Computed values

gaseous W(C2H4)(CO)5, name: pentacarbonyl(ethylene)tungsten | ωB97M-V//ωB97X-D3(BJ) (remark: not checked against measurements) | electron affinity (adiabatic, anion in loosely held pieces) 0.62 eV | anion VDE (anion is a weakly bound complex of fragments) 2.14 eV
dissociation of adsorbed Al(N(CH₃)₂)2(Cp) into adsorbed Al(N(CH₃)₂)2 and adsorbed Cp on Al/Ir-terminated IrAl(110) | harmonic transition-state theory on rev-vdW-DF2 (remark: this method missed its lab check on barriers; an adsorbate's ring lies on the surface, and has nearly left its metal; the barrier may be too low, as DFT didn't follow the whole path) | lg(k_fwd/s⁻¹) at 200 °C 8.0 | lg(k_fwd/s⁻¹) at 300 °C 9.0 | lg(k_fwd/s⁻¹) at 400 °C 9.7
trivalent Ge center back-bonded to two Ge atoms and one O atom near the Ge(001)/HfO₂ interface, 0.4 Å into the Ge from interface 2, the lower (001) face of Ge against HfO2, total charge 0, reaction: among the atoms of Ge-H + HF, a step that breaks Ge-H, O-Hf, Hf-O, O-H and Hf-F and forms Ge-F, Hf-O and H-H | HISS + transition-state theory with a kT/h prefactor (remark: one path at one site in one model; a more direct path may be much lower; an end point may not be fully relaxed; may include a change elsewhere in the stack; more than one step, with one saddle converged; not checked against measurements) | log10(k_rev/s⁻¹) with zero-point energy correction at 125 °C 9.1 | log10(k_rev/s⁻¹) with zero-point energy correction at 400 °C 10.9
wurtzite AlN [P6₃mc, #186], aluminum-site osmium, charge 0, spin 1/2, about Cs symmetry, nucleus: Al with 4 N at 1.86 to 1.89 Å, 3.12 Å from the atom with the most spin, mean of 2 alike | DD-PBE0 on HSE06 geometries | ²⁷Al quadrupolar coupling constant -2.14 MHz | spin density integrated over the atom's Voronoi cell 0.012 electrons
Ni substituting for Co at the Σ5 (310)[001] symmetric tilt grain boundary in fluorite CoSi2, 1.12 solute atoms per nm² | DFT-PBEsol (remark: not checked against measurements; a lower structure may exist) | ΔE_seg, most stable site, referenced to the like site in bulk CoSi₂ (negative for binding) -0.13 eV
cubic BN, defect pair of boron-site carbon and boron-site beryllium, charge 0, atom: Be with 4 N at 1.64 to 1.68 Å, part of the defect | r2SCAN ΔSCF (remark: such values missed their lab check, which had only other elements; functionals differ on Be's initial-state shifts) | initial-state term of ΔEB(Be 1s) (reference: Be on the B site, defect charge -1) 0.79 eV | core-hole screening contribution to the Be 1s binding-energy shift with respect to substitutional Be_B with charge -1 0.01 eV
hydroxyl-terminated alpha-Al₂O₃(11̄02) with 4.1 terminal and 4.1 bridging OH groups per square nanometer, surface Al atom (bonded to 5 O, and to Br of the adsorbate; 1.6 Å below the adsorbate-free surface's top heavy atom) beside reacted HBr (split into Br (on Al) and H (on O)), coverage 0.82 per nm² | r2SCAN ΔSCF on r2SCAN+rVV10 geometries (remark: its lab check passed, but had no case like this; its calibration, in a metal, may not carry over; other products may be lower) | Al 2p3/2 binding energy (referenced to the vacuum level of the adsorbate-free surface, calibrated to one measured line) 79.33 eV
Cl on O's site in amorphous In-Ga-Zn oxide (In:Ga:Zn = 3:1:1), at an O site originally bonded to Zn at 2.00 Å, Zn at 2.06 Å, In at 2.12 Å, In at 2.21 Å | DFT-r2SCAN (remark: a learned potential made the glass; not checked against measurements; one site in one model) | Fermi level, counted upwards from the conduction band minimum, at which the ion takes two electrons and parts into a neutral O vacancy and a distant ion (charge +1) 1.11 eV
monoclinic HfO₂(1̄11) bearing 2.3 terminal OH and 2.3 bridging OH per nm² (hydroxylated), reaction O-H* + NbF5 → O-NbF4* + HF (first ligand exchange), 1.31 nm² cell | rev-vdW-DF2//r2SCAN+rVV10 (remark: r2SCAN+rVV10 missed its lab check on barriers) | energy of the transition state with respect to the infinitely separated reactants -2.01 eV | back-reaction barrier from the surface-bound products 0.01 eV
amorphous Hf2Si2O5N2, reaction Si-O + HBr → Si-Br + H-O of one molecule with one Si-O bond, at one 1.67 Å bond picked as typical, with the attacked Si bonded to 2 O and 2 N, and the leaving O to 2 Si at an angle of 129° to the bond, with the molecule beside it, before it reacts | r2SCAN+rVV10 (remark: a learned potential made the glass; other bonds change too) | attacked-Si Bader charge 3.14 e | Bader charge on the leaving O atom -1.63 e | AIM charge on the bromine atom from the reactant molecule -0.11 e | QTAIM charge of the transferred H atom 0.09 e
amorphous-phase MgSiO₃, one He atom, at one cell's lowest site, centred 2.37 Å from the nearest atom of the undisturbed glass, closest contact He to O 2.48 Å | r2SCAN+rVV10 (remark: not checked against measurements; a learned potential made the glass) | incorporation energy relative to the isolated gas species (negative if bound) 0.09 eV | ZPE term in the dissolution energy 0.04 eV
InGaZnO₄ with an amorphous structure, Zn atom (neighbours O at 1.92, 2.00 and 2.01 Å; nearest metal Ga at 2.89 Å; 1.97 Å from the defect) at an O vacancy holding one H (charge 0; as H on metal; the missing O was bonded to 1 Ga and 2 Zn; nearest metals Zn at 1.8 Å, Ga at 1.9 Å, Zn at 2.0 Å, Zn at 2.7 Å and Zn at 3.3 Å) | DFT-r2SCAN (remark: not checked against measurements; a learned potential made the glass; it may ionize in a larger cell; the isotropic part lacks core polarization; this form is never the stable one in HSE06) | A_iso(⁶⁷Zn) 68.1 MHz | ⁶⁷Zn hyperfine principal value (smallest in magnitude) 61.1 MHz | intermediate-magnitude principal component of the zinc-67 hyperfine interaction 63.1 MHz | largest-magnitude principal value of the ⁶⁷Zn hyperfine tensor 80.1 MHz